Computed values

| formula | system | method | effective coordination number of Cl | mean bond length of Cl [Å] |
|---|---|---|---|---|
| ZrO2 in the monoclinic P21/c phase, Sc substituting on 3.12% of cation sites and Cl on 1.56% of anion sites | unstressed, disorder represented by a single Zr31ScO63Cl quasirandom cell | r2SCAN+rVV10 | 3.1 | 2.483 |